First-principles data

## ordered HgS₀.₅Se₀.₅(112̄0) slab in #156, slab thickness = 6.4 Å
LDA results
E_vac − E_VBM: 5.88 eV

## diamond cubic Sn(001) slab, H-terminated 9.8 Å slab
GGA-PBEsol results
E_vac − E_CBM: 4.19 eV

## LaErO₃ in #156
r²SCAN results
net magnetization: 0.60 μB/atom

## AlBN₂(112̄0) slab in #156, slab thickness = 7.1 Å
HSE06@PBE results
E_vac − E_CBM: 2.15 eV

## LiGa3 in Pm-3m, (111) surface, 9.3 Å film
GGA-PBE results
calculated energy gap: 0.00 eV

## Hf₂ZrS₆ in #12
MACE-MPA-0+D3(BJ) (machine-learned potential) results
E_f: -1.68 eV atom⁻¹

## wurtzite MgTe(101̄0) slab, slab thickness = 8.0 Å
PET-OMAD-S (machine-learned potential) results
surface energy per unit area: 0.30 J/m^2

## rutile TiO₂(110) slab in #136, slab thickness = 6.5 Å
SevenNet-0+D3(BJ) (machine-learned potential) results
surface energy per unit area: 0.66 J/m^2
observed: TiO2 (rutile, P42/mnm): mean surface energy 2.2 J/m² (calorimetry)

## WVS₄ in #187, Br(S) defect (next to 3 V), substituted fraction x = 1/16
GGA-PBE results
density of electronic states g(E) within roughly 0.4 eV on either side of the Fermi level: 0.310 states/eV per atom

## Ti2Sn in P63/mmc, (11-20) surface, 4.7 Å film
GGA-PBEsol results
surface energy per unit area: 1.46 J/m^2

## ordered Li₂Zn₀.₅Cd₀.₅Cl₄ in #216
GGA-PBEsol results
arithmetic mean of the Voigt and Reuss shear moduli: 12.79 GPa
modulus of elasticity (Hill average): 34.20 GPa
max. Γ phonon freq. (computed cell): 369.4 cm⁻¹
excess enthalpy over a mechanical mixture of I41/amd Li₂ZnCl₄ and I41/amd Li₂CdCl₄: 3.748 meV atom⁻¹
VRH Poisson's ratio: 0.337
longitudinal sound velocity vl (polycrystalline): 4.258 km s⁻¹

## Ti₃Nb in #139
PET-OMAD-S (machine-learned potential) results
average volume per atom: 16.8 Å³/atom

## Pb6SSe5 in C2/m, (010) surface, 13.1 Å film
GGA-PBE results
E_vac − E_CBM: 3.79 eV

## HgCdTe2 in P-4m2
PET-OMat-S (machine-learned potential) results
compression modulus: 33 GPa

## Ga₂Al₄PAs₅ in #156, Be(Al) defect (site 1 of 4), dopant: Be, 25%
GGA-PBE results
calculated energy of the lowest unoccupied state relative to the highest occupied state: 0.000 eV

## NbMoS₄ in #8, two-dimensional crystal, 1-layer-thick film
PBE+D3(BJ) results
cleaving energy: 0.59 J/m^2